## Fr4 Se4 Ti1 (I-42m), neutral vacant Ti site, 36-atom supercell
M06-SX results
remark: doubtful: differences from other cells or methods may come from unequal k-meshes, smearings or other settings
calculated widest gap in the density of states around EF: 0.682 eV
calculated electronic gap between occupied and empty levels: 0.645 eV

## Ag3 C6 K2 N6 Na1 (P-31m), Si replacing C, 1 out of 12
r2SCAN results
calculated widest gap in the density of states around EF: 2.273 eV
calculated electronic gap between occupied and empty levels: 2.273 eV